Computed values

## cubic perovskite SrTiO3, shear strain of +3.38% between the [110] and [001] directions
DFT (PBEsol) results
energy difference ΔE with respect to the unstrained lattice: 4.842 meV atom⁻¹
shear stress τ: 3.868 GPa

## Pt5Pd (space group Cmmm, orthorhombic), shear strain of +4.5% between the [001] and [100] directions
DFT-LDA results
density of states within about 0.2 eV of the Fermi energy: 1.681 states/eV per atom
energy difference ΔE with respect to the unstrained lattice: 8.238 meV atom⁻¹
shear stress τ: 4.128 GPa

## Zr2CuAs4 (space group P-4m2, tetragonal), (001) in-plane biaxial strain of -0.75%
r2SCAN meta-GGA results
average volume per atom: 18.4 Å³ per atom

## Nb (space group Im-3m, cubic), (001) in-plane biaxial strain of +2%
DFT-LDA results
density of states within about 0.2 eV of the Fermi energy: 1.518 states/eV per atom
average v_F: 5.517 10⁵ m/s
energy difference ΔE with respect to the unstrained lattice: 9.229 meV atom⁻¹
average in-plane normal stress (+ tensile, − compressive): 3.818 GPa